## ScNi2Al3 [P63/mmc]
AM05 results
DOS within ~0.4 eV of E<sub>F</sub>: 0.429 states/eV per atom

## orthorhombic Zn<sub>3</sub>Hg<sub>4</sub>CdTe<sub>8</sub> [Cmm2, no. 35], neutral missing Zn atom (V<sub>Zn</sub>) (site 1 of 2), 32-atom cell, from the pure elements
GGA-PBEsol results
remark: doubtful
formation energy: 1.71 eV

## triclinic Ni<sub>2</sub>Pd<sub>13</sub> [P-1, no. 2]
MEAM (force field) results
volume per atom: 14.3 Å^3/atom

## monoclinic Sn<sub>2</sub>HfS<sub>4</sub>Se<sub>2</sub> [C2/m, no. 12], free-standing 2D crystal, 1 layer
DFT-LDA results
remark: doubtful: the gap is so narrow that the bands may be inverted
electron effective mass: 0.55 m_e